- iridium monosilicide (IrSi) in Pnma, In diffusion via vacancies, on Si's site, paired with a vacancy of Si, axes b < a < c: optB86b-vdW on r2SCAN geometries (remark: not checked against measurements) E_b(solute–vacancy), with E_b > 0 for attraction 0.40 eV